{"compound": "Ra3Mo2O9", "space_group": "R-3m, No. 166", "method": "r2SCAN+U", "density [g/cm³]": 8.02, "energy above competing phases [meV/atom]": 37}
{"compound": "ScZrBi2", "space_group": "Pmma, No. 51", "system": "(011) face", "method": "RPBE", "adsorption energy of N by RPBE [eV]": -1.43}
{"compound": "Sc3TiC2", "space_group": "P-3m1, No. 164", "method": "DFT (r2SCAN)", "density [g/cm³]": 3.49, "energy above competing phases [meV/atom]": 57, "cohesive energy [eV/atom]": 5.91, "states at Fermi level [per eV per atom]": 0.46}
{"compound": "MgIn2SiO4", "space_group": "Cm, No. 8", "method": "DFT (r2SCAN)", "net moment [μB per atom]": 0.00}
{"compound": "MnCo3Si6", "space_group": "P-3m1, No. 164", "method": "DFT (r2SCAN)", "density [g/cm³]": 5.71, "energy above competing phases [meV/atom]": 43, "cohesive energy [eV/atom]": 4.91, "states at Fermi level [per eV per atom]": 0.29}
{"compound": "Ta4Ag3Al4C2", "space_group": "R3m, No. 160", "method": "DFT (r2SCAN)", "shear modulus [GPa]": 80, "Young's modulus [GPa]": 205}
{"compound": "YBO3", "space_group": "R-3c, No. 167", "method": "hybrid DFT (HSE06)", "calculated band gap [eV]": 7.05}
{"compound": "Al2V4O13", "space_group": "P-1, No. 2", "method": "DFT (r2SCAN)", "elongation of the equilibrium shape": 1.36, "flatness of the equilibrium shape": 1.41, "share of the equilibrium shape on its main form of face [%]": 42, "mean surface energy of the equilibrium shape [J/m²]": 0.43, "formation energy of a 5 nm particle [eV per atom]": -2.650, "sphericity of the equilibrium shape": 0.79}